## gamma-CuI, -2.25% biaxial (111) strain at constant perpendicular cell length
PBEsol results
mean nearest-neighbour (NN) spacing: 2.535 Å
shortest I nearest-neighbour distance: 2.535 Å
maximum distance from I to its first-shell neighbors: 2.535 Å